First-principles data

1. clean Pt(111), C atom (in C11H10Co2O5; bonded to O and Co; C-O 1.14 Å, C-Co 1.75 Å) of the adsorbed product of the step CCTBA → CO* + C11H10Co2O5* (CCTBA dissociates at its Co-C bond), coverage 0.94 per nm²: r2SCAN+rVV10 (remark: the program warned about the relaxation's electronic state; the product may have lower forms) perpendicular height above the outermost heavy atom of the adsorbate-free substrate 3.1 Å